Calculations on La$_{6}$RhCo$_{2}$ in P$\bar{3}$1m with r²SCAN yield a cell length a of 7.119 Å, a cell parameter along the c axis of 6.714 Å, a crystal density of 5.940 g/cc, a mean distance to the closest neighbouring atom of 2.771 Å and a shortest nearest-neighbor distance of 2.761 Å.

With r²SCAN, we obtain for Y2Fe3Si in P63/mmc (remark: doubtful) a C$_{44}$ of 54.07 GPa, an isotropic Poisson ratio (VRH) of 0.259, a longitudinal wave speed c$_{L}$ in a polycrystal of 5.223 km s⁻¹, an isotropic aggregate V$_{S}$ of 2.979 km s⁻¹ and a Debye temperature derived from elastic moduli of 384.4 K.

With SG4, we obtain for LaHfAu$_{2}$Ga$_{2}$ in P$\bar{6}$m2 an electronic density of states near the Fermi level (within about 0.2 eV) of 0.701 states/eV per atom.

With GGA-PBEsol, we obtain for a sheet of CaSb2F12 an electron affinity of 5.5 eV.

With GGA-PBEsol, we obtain for Ti-site Mg in Ti$_{2}$C in I4$_{1}$/amd (1 in every 16 substituted) a ΔE$_{sub}$ of 2.1 eV.

Calculations on As-site Si (next to 6 Zr) in HfZrSbAs in P$\bar{3}$m1 (1 in every 8 substituted) with HSE yield an electronic density of states near the Fermi level (within about 0.4 eV) of 0.267 states/eV per atom.

Calculations on a neutral Sr-on-Mn antisite in Sr$_{2}$MnTe$_{2}$F$_{2}$ in P$\bar{4}$m2 (28-site supercell) with r²SCAN+rVV10 yield a total spin moment m$_{s}$ of the cell of 5 Bohr magnetons and a maximum local spin moment of 4.418 Bohr magnetons.

Calculations on the neutral Fe vacancy (site 1 of 6) in Fe$_{14}$GaGe in Cmmm (32-site supercell) with r²SCAN yield an electronic density of states near the Fermi level (within about 0.4 eV) of 0.603 states/eV per atom, a spin polarization near E$_{F}$ of -42.94 %, a total spin moment m$_{s}$ of the cell of 71.08 Bohr magnetons and a maximum local spin moment of 2.962 Bohr magnetons.

With DD-r²SCANH, we obtain for ordered MgTe$_{0.5}$S$_{0.5}$ in Cmmm a calculated band-gap energy of 4.0 eV.

With r²SCAN, we obtain for LaIr$_{2}$In$_{2}$ (100) in I4/mmm (t$_{film}$ = 6.4 Å) a surface energy of 1.2 J/m^2.

Calculations on Nb$_{4}$ZnSnC$_{2}$ (11$\bar{2}$0) in P$\bar{6}$m2 (t$_{film}$ = 4.8 Å) with r²SCAN+D3(BJ) yield a WF of 3.9 eV.

With r²SCAN, we obtain for Y$_{2}$RuNi (110) in Fm$\bar{3}$m (t$_{film}$ = 4.7 Å) a WF of 3.1 eV.

Calculations on WZnAl$_{2}$ (100) in I$\bar{4}$m2 (t$_{film}$ = 7.4 Å) with HSE yield an electronic density of states near the Fermi level (within about 0.2 eV) of 0.230 states/eV per atom.

With GGA-PBEsol, we obtain for La4Y2PSb5 in P-1 a formation energy from the elements of -1.3 eV per atom.

Calculations on Ta-site Sn in L12 TaCo$_{3}$ (1 in every 8 substituted) with optB88-vdW (remark: doubtful: it includes the strain energy of another functional's geometry) yield a ΔE$_{sub}$ of 2.7 eV.

With r²SCAN, we obtain for Y$_{2}$Au$_{2}$Sn (101) in P4$_{2}$/mnm (t$_{film}$ = 10.7 Å) a WF of 3.6 eV.

With GGA-PBEsol, we obtain for the neutral Ru vacancy in RuCu$_{5}$ in C2/m (30-site supercell) an electronic density of states near the Fermi level (within about 0.4 eV) of 0.587 states/eV per atom.

With r²SCAN+D3(BJ), we obtain for a neutral Rh vacancy (site 1 of 3) in Sr2Rh4InAs3 in P-4m2 (30-atom cell, from the pure elements) an E$_{form}$ of 1.2 eV.

With r²SCAN, we obtain for Hf$_{5}$Zn$_{2}$Ga in I4/mmm a crystal density of 12.06 g/cc, a mean distance to the closest neighbouring atom of 2.918 Å and an average distance from Ga to its 12 nearest neighbors of 3.038 Å.

Calculations on Ga substituting for Si (next to 2 Si) in Y3Si4 in Cmcm (1 in 16) with r²SCAN yield an electronic density of states near the Fermi level (within about 0.4 eV) of 0.376 states/eV per atom.

Calculations on the (001) surface of Fe2Sn13 in P-1 (15.7 Å film) with GGA-PBEsol yield a WF of 4.3 eV.

With EAM (force field), we obtain for Fe$_{3}$CoNi in R3m (remark: not the ground state) a bulk modulus B of 140 GPa.

Calculations on Sn$_{3}$As$_{2}$S$_{6}$ (10$\bar{1}$1) in P$\bar{3}$ (t$_{film}$ = 8.8 Å) with HISS yield a calculated E$_{g}$ (direct) of 2.150 eV.

Calculations on Ag$_{3}$AsS$_{4}$ (100) in Pmn2$_{1}$ (t$_{film}$ = 11.6 Å) with BLYP+D3 yield a calculated band-gap energy of 1.2 eV.